First-principles data

Ag3Mn4ZrO12 (space group Im-3)
functional: r2SCAN+U
reflectivity at 450 nm: 30 %
reflectivity at 550 nm: 31 %
reflectivity at 633 nm: 29 %
reflectivity at 650 nm: 28 %

CaPtCuSi2 (space group I-4m2, #119)
functional: DFT (r2SCAN)
reflectivity at 450 nm: 36 %
reflectivity at 550 nm: 44 %
reflectivity at 633 nm: 59 %
reflectivity at 650 nm: 58 %

Y2Au4ZnGa3 (space group P-4m2)
functional: DFT (r2SCAN)
reflectivity at 450 nm: 46 %
reflectivity at 550 nm: 50 %
reflectivity at 633 nm: 65 %
reflectivity at 650 nm: 67 %

V2FeB2 (space group P4/mbm)
functional: DFT (r2SCAN)
reflectivity at 450 nm: 52 %
reflectivity at 550 nm: 52 %
reflectivity at 633 nm: 55 %
reflectivity at 650 nm: 56 %

CeOsSi3 (space group I4mm, #107)
functional: DFT (r2SCAN)
reflectivity at 450 nm: 50 %
reflectivity at 550 nm: 50 %
reflectivity at 633 nm: 52 %
reflectivity at 650 nm: 54 %

Sc2Hf2Zr5 (space group C2/m, #12)
functional: DFT (r2SCAN)
reflectivity at 450 nm: 49 %
reflectivity at 550 nm: 53 %
reflectivity at 633 nm: 59 %
reflectivity at 650 nm: 60 %

V4FeGaC2 (space group P-6m2, #187)
functional: DFT (r2SCAN)
reflectivity at 450 nm: 51 %
reflectivity at 550 nm: 52 %
reflectivity at 633 nm: 57 %
reflectivity at 650 nm: 58 %

Sc4CuC2Sb (space group P-6m2, #187)
functional: DFT (r2SCAN)
reflectivity at 450 nm: 50 %
reflectivity at 550 nm: 49 %
reflectivity at 633 nm: 48 %
reflectivity at 650 nm: 47 %